rev-vdW-DF2 run on α-quartz SiO₂(101̄0) with 7.6 vicinal SiOH/nm², band of the umbrella of CH3 bonded to Si (3 modes per cell) at the reacting site after the step O-H* + SiMe3(NMe2) → O-SiMe3* + HNMe2, simulation cell of 1.3 nm² (remark: not checked against measurements; the product may have lower forms) finished: per-cell infrared absorption intensity for light polarized normal to the surface = 16 km/mol